the study of adsorption in BEEF-vdW (on RPBE's structures) predicts that the (001) surface of YPt5As in P4/mmm has a BEEF-vdW ensemble standard deviation of the CO adsorption energy of 0.20 eV.